{"formula": "ferroelectric LiNbO3", "sg": "R3c", "case": "Au on Li's site", "xc": "HSE06", "distance from the Au atom to its nearest neighbour, O (charge +4) [Å]": 1.97, "displacement of the Au atom from the lattice site (charge +4) [Å]": 0.25, "distance from the Au atom to its nearest neighbour, O (charge +2) [Å]": 2.01, "displacement of the Au atom from the lattice site (charge +2) [Å]": 0.14, "distance from the Au atom to its nearest neighbour, O (charge 0) [Å]": 2.16, "displacement of the Au atom from the lattice site (charge 0) [Å]": 0.71}
{"formula": "amorphous In-Ga-Zn oxide (In:Ga:Zn = 5:1:6)", "case": "Zn atom (neighbours O at 1.92, 2.02 and 2.04 Å; H at 1.63 Å; nearest metal Zn at 2.91 Å; 1.63 Å from the defect) at interstitial H (charge -1; as H on metal; nearest metals Zn at 1.6 Å, Zn at 1.9 Å, In at 2.0 Å, Zn at 2.2 Å and In at 3.4 Å)", "xc": "LAK ΔSCF on r2SCAN geometries", "remark": "not checked against measurements; a learned potential made the glass; usually not the lowest form at this charge; without the cell's charged background, about 0.2 eV higher per unit of positive charge", "core-level Zn 2p binding-energy shift (relative to its element's mean in the defect-free film) [eV]": 0.50}
{"formula": "C", "sg": "Fd-3m", "case": "Ge on C's site next to interstitial C, charge +1, spin 1/2, about C1 symmetry, nucleus: C with 3 C at 1.30 to 1.44 Å, part of the defect and with the most spin", "xc": "r2SCAN on HSE06 geometries", "net spin on the atom (in its Voronoi cell) [electrons]": 0.499}
{"formula": "polar orthorhombic (Pca21) Hf0.5Zr0.5O2 with Ba on 3.12% of the cation sites and compensating vacancies on 1.56% of the O sites", "case": "clamped to the polar phase's (001) plane at -3% biaxial strain, in its own lowest orientation, one quasi-random Zr16Hf15BaO63 cell", "xc": "r2SCAN+rVV10", "remark": "not checked against measurements", "energy relative to the polar Pca21 film [meV per formula unit]": -61.2}
{"formula": "thermal ALD of NiSi on Ni/Si-terminated NiSi(010) (axes b < a < c) from Ni(CH2CHCH2)Cp, then SiCl4, then H2", "case": "doses: 10 Pa for 2 s then 100 Pa for 10 s then 100 Pa for 10 s, with 5 s purges", "xc": "a mean-field microkinetic model on optB88-vdW//rev-vdW-DF2 (worse than guessing on published processes)", "remark": "this model missed its lab check; growth from the precursor alone may be false; the precursor already loosens a ligand as it lands; the model has no sink for the precursor's carbon, so any that stays limits growth; saturation is unsure, as dense layers rebuild the surface; unlimited, CVD-like growth from an endless supply of gas, off the film's composition, with solid C favoured", "net Ni growth per cycle (400 °C) [atoms/nm²]": 96, "net Si growth per cycle (400 °C) [atoms/nm²]": 0.40}
{"formula": "β-Si3N4(0001) with surface densities of 6.0 nm⁻² for NH2 and 6.0 nm⁻² for NH", "case": "band of the antisymmetric Si-N stretch of NH2 bonded to two Si (one mode per cell) at the reacting site after the step N-H* + MoCl5 → N-MoCl4* + HCl, cell covering 1.5 square nanometres", "xc": "PBEsol", "remark": "not checked against measurements; other bonds also changed, which the equation doesn't show; the product may have lower forms; less sure, as it couples to atoms that were held", "infrared intensity (per cell, field normal to the surface) [km/mol]": 0.4}
{"formula": "bare Ge(100), with buckled dimers (p(2×2))", "case": "reaction TiCl4 → TiCl3* + Cl* (dissociative adsorption), 1.28 nm² cell", "xc": "HSE06-D3(BJ)//r2SCAN+rVV10", "remark": "not checked against measurements", "adsorption energy before reaction (negative if bound) [eV]": -1.41, "reaction energy (from the separated reactants to the product) [eV]": -1.59, "reaction energy (from the separated reactants to the product, at the best site found) [eV]": -1.63}
{"formula": "pristine Pt(111)", "case": "ordered monolayer of the phosphonic acid C7H9O3P (R-PO(OH)2 → RPO3H* + ½ H2, R = benzyl)", "xc": "BEEF-vdW on rev-vdW-DF2 geometries", "remark": "not checked against measurements; a small difference, which magnifies errors", "reaction energy per added molecule (on going from 4.28 to 5.00 per nm², negative if favourable) [eV]": 1.2}
{"formula": "monoclinic HfO2", "sg": "P21/c", "case": "Ca on Hf's site next to interstitial F, net spin 1 μB at charge -2 and 0 μB at charge -3, in a metastable form at charge -3", "xc": "HISS", "remark": "one charge is never the lowest (negative U); such values missed their lab check", "vertical emission energy if radiative (electron capture at charge -2) [eV]": 1.80, "vertical photoionization energy (electron release from charge -3) [eV]": 5.36}
{"formula": "monoclinic zirconium oxide", "sg": "P21/c", "case": "Sc-for-Zr substitution paired with an O-site vacancy (Sc_Zr–V_O), ground-state structure at each charge state q", "xc": "r2SCAN", "remark": "not checked against measurements", "lowest principal value of the elastic dipole (positive if it expands the crystal) (charge -1, Fermi level at the valence band top) [eV]": -4.2, "middle principal value of the elastic dipole (positive if it expands the crystal) (charge -1, Fermi level at the valence band top) [eV]": -1.8, "highest principal value of the elastic dipole (positive if it expands the crystal) (charge -1, Fermi level at the valence band top) [eV]": 2.7}
{"formula": "VN (vanadium(III) nitride)", "sg": "P-6m2", "case": "migration of the Cr interstitial", "xc": "RPBE on r2SCAN geometries", "remark": "not checked against measurements", "migration barrier (along [001]) [eV]": 1.15, "upper bound on the migration barrier (in all three dimensions) [eV]": 1.71, "solution energy at the highest saddle (against bulk Cr) [eV]": 9.46}
{"formula": "the reaction Al(C2H5)3Cl* + TiCpCl2* → Ti(C2H5)CpCl2* + Al(C2H5)2Cl* on Al-terminated Al3Ti(110)", "xc": "rev-vdW-DF2", "remark": "this method puts whole depositions too far uphill; a bond is so stretched that an adsorbate may be little more than its pieces", "reaction energy (each species adsorbed separately) [eV]": 0.33}